Simulation summary

Task: estimate the rev-vdW-DF2 result for CH3 adsorbed on Co/Si-terminated CoSi(100) precovered with 3.2 Me-amd per nm² (1.56 nm² cell, Me-amd: N,N'-dimethylacetamidinate) (remark: the layer has a lower arrangement that the search missed).
Answer: d_min(C–Si), adsorbate C to surface Si 1.93 Å, d_min(C–Co), adsorbate C to surface Co 2.34 Å, d_min(H–Co), adsorbate H to surface Co 1.81 Å and longest carbon-hydrogen bond length in the adsorbate 1.16 Å

Task: estimate the r2SCAN+rVV10//rev-vdW-DF2 result for *CH2NCH → *CHNCH + *H over Pt(111) (remark: the same calculation in rev-vdW-DF2 missed its lab check).
Answer: reaction barrier measured from the adsorbed reactant 0.81 eV

Q: What does DFT-LDA give for polar orthorhombic (Pca21) ZrO2 with La on 6.25% of the cation sites and compensating vacancies on 1.56% of the O sites ((001) film at +1% biaxial strain, one quasi-random Zr30La2O63 cell, uniform polarization reversal through the tetragonal structure) (remark: not checked against measurements; the tetragonal structure is distorted)?
A: The transition-state energy for polarization switching, relative to the initial polar state is 39.2 meV per formula unit, the energy difference between the reversed and initial states at fixed dopant positions is 33.2 meV per formula unit and the half the switched polarization along c is 44.1 μC cm⁻².

Task: estimate the RPBE result for an ordered alloy with Sn on 1 of 16 Ge sites in Ge (Fd-3m) (neutral Ge15Sn cell of symmetry F-43m, in shear on (111) along [11-2], other stresses relaxed).
Answer: true (Cauchy) shear stress when sheared by 21% 4.44 GPa, true (Cauchy) shear stress when sheared by 22.8% 4.45 GPa, true (Cauchy) shear stress when sheared by 24.5% 4.44 GPa, true (Cauchy) shear stress when sheared by 28% 4.41 GPa, true (Cauchy) shear stress when sheared by 31.5% 4.43 GPa and true (Cauchy) shear stress when sheared by 35% 4.27 GPa

Task: estimate the HSE06 on r2SCAN geometries result for an O atom (bonded to 2 In and 2 Zn at 1.96 to 2.21 Å) in amorphous InZnO_x (In/Zn = 1/3) (sample 5, generated by quenching, no defect introduced) (remark: such values missed their lab check; a learned potential made the glass).
Answer: ¹⁷O C_Q -2.20 MHz

Task: estimate the r2SCAN+rVV10//rev-vdW-DF2 result for adsorbed SiH(CH3)3 → adsorbed Si(CH3)3 + adsorbed H on Ru(0001) bearing 3.1 Me-amd ligands per nm² (1.59 nm² cell, Me-amd: N,N'-dimethylacetamidinate) (remark: the same calculation in rev-vdW-DF2 missed its lab check on clean surfaces' barriers; the barrier may be too high, as the path starts above the reactants' lowest state).
Answer: reaction barrier measured from the adsorbed reactant 0.90 eV and transition-state level on the energy profile, with the gas-phase reactant as zero 0.48 eV

Q: What does HSE06 ΔSCF on r2SCAN geometries give for an O atom (neighbours Ga at 1.85 Å (which has 4 O), Ga at 1.90 Å (4 O), Ga at 1.94 Å (3 O); 2.88 Å from the defect) at an O vacancy (charge 0; the missing O was bonded to 2 Ga and 1 Zn; nearest metals Ga at 1.6 Å, Ga at 1.7 Å, Zn at 2.6 Å, Ga at 3.0 Å and Ga at 3.3 Å) in amorphous GaZnO_x (Ga/Zn = 5/1) (remark: not checked against measurements; a learned potential made the glass)?
A: The ΔE_B(O 1s) with respect to the pristine-film O average is 0.47 eV.

Q: What does LAK on r2SCAN geometries give for an O atom (bonded to 3 Zn; 3.71 Å from the defect) at interstitial H (charge +1; as a hydroxyl; nearest metals Zn at 2.4 Å, Zn at 2.5 Å, Zn at 2.6 Å, Zn at 3.2 Å and Zn at 3.2 Å) in amorphous GaZnO_x (Ga/Zn = 1/2) (remark: such values missed their lab check; a learned potential made the glass)?
A: The ¹⁷O C_Q is 3.37 MHz.

Q: What does r²SCAN give for an extra Cr atom in amorphous InGaZnO4 (Fermi level at mid-gap) (remark: not checked against measurements; a learned potential made the glass)?
A: The stable charge state q is 3 e.

Q: What does HSE give for the gallium vacancy (V_Ga) in zinc-blende gallium antimonide (F-43m) (total spin moment of 2 μB in the -1 charge state and 1 μB in the -2 charge state) (remark: the spin is unsure; from an extrapolated curve; such barriers missed their lab check, and real ones can be far lower)?
A: The classical activation energy for electron capture at charge -1, from the CC diagram is 0.43 eV and the height of the crossing point above the initial-state minimum in the configuration coordinate diagram, hole capture at q = -2 is 0.35 eV.

Q: What does RPBE//rev-vdW-DF2 give for the reaction Ti(CH3CH(CH3)O)4(g) + 3 Al(CH3)3(g) → Al3Ti(s) + 4 CH3CHCH2(g) + 5/3 CH3CCH(g) + 4 CO(g) + 73/6 H2(g) (remark: this method missed its lab check, putting depositions too far uphill)?
A: The electronic reaction energy ΔE_r is 16.66 eV, the reaction free energy ΔG(T = 200 °C, p_i = 1 bar for each gas) is 3.23 eV, the reaction free energy ΔG(T = 300 °C, p_i = 1 bar for each gas) is 0.98 eV and the reaction free energy ΔG(T = 400 °C, p_i = 1 bar for each gas) is -1.27 eV.

Q: What does HSE give for As on Ga's site near the interface of Al2O3 on In0.5Ga0.5As(110) (5.0 Å into the In0.5Ga0.5As from interface 2, the lower (110) face of In0.5Ga0.5As against Al2O3, at a site bonded to 4 As) (remark: one site in one model)?
A: The net spin polarization N↑ − N↓ in charge state 0 is 0.00 μB, the d_min of the As atom (bond to As, q = 0) is 2.579 Å and the IAO partial charge on As (charge state 0) is 0.21 e.

Task: estimate the r²SCAN result for the recoil ejection of HfF from the surface of amorphous HfO2 with 6.7 OH per nm², then modified (OH replaced by F: 6.7 per nm²) (kick along the outward normal to the group HfF as a whole, which has 2 Hf-O and 3 Hf-F bonds to the surface and whose Hf lies 1.90 Å below the highest atom, 1.19 nm² cell at 0 K) (remark: a learned potential made the glass).
Answer: mean d_Hf-O to the surface prior to the kick 2.02 Å, mean d_Hf-F to the surface prior to the kick 2.13 Å, Hf-F bond length within the group before the kick 1.90 Å, net Bader (AIM) charge on the group in the pre-recoil state 2.03 e, Bader charge on the kicked Hf atom before the kick 2.71 e and avg. Bader charge (bonded F neighbors, pre-kick) -0.74 e

Task: estimate the HSE result for Ga on Al's site next to interstitial Cu in α-Al2O3 (R-3c) (charge +2, spin 1/2, about C1 symmetry, nucleus: O with 4 Al at 1.90 to 2.10 Å and 1 Cu at 2.00 Å, 2.0 Å from the atom with the most spin).
Answer: isotropic hyperfine parameter a for ¹⁷O -16.9 MHz, ¹⁷O anisotropic hfi parameter (A∥ − a)/2 -8.55 MHz, ¹⁷O nuclear quadrupole coupling e²Qq/h 1.95 MHz, quadrupolar asymmetry parameter η_Q 0.38, local spin population from Voronoi analysis 0.040 electrons and net s-electron spin within the atom's projector augmented-wave sphere 0.002 electrons

Task: estimate the LC-ωPBE-D3(BJ)/SMD//B3LYP-D4 result for the reaction in water in which HF, acting with H3PO4, cleaves the Si–N bond of a Si(CH3)2(NH2)-NHSiH3 cluster used to model SiCN (3 additional explicit water molecules, 1 M preassociated etchant, associative pathway) (remark: this method missed its lab check; ωB97M-V's Si-N barriers are far below those from measured etch rates).
Answer: activation free energy at 25 °C (largest rise from the reactants or any earlier minimum) 33.6 kJ mol⁻¹ and log10(k_Eyring/s⁻¹) per bond at 25 °C with 1 mol/L pre-associated etchant 6.9

Task: estimate the r2SCAN+rVV10 result for an O atom (bonded to Ru, and to Si of the surface; one of 2 alike) of intact adsorbed RuO4 on Si0.5Ge0.5(100)-(2×1) with the dangling bond of every dimer atom saturated by one Cl (coverage = 0.82/nm2) (remark: one random arrangement of the alloy; at best metastable, as a reacted form is lower; a bond of the surface opens).
Answer: O-Ru bond distance 1.91 Å, adsorbate–surface O–Si bond length 1.69 Å and vertical position with respect to the top non-H surface atom prior to adsorption -0.2 Å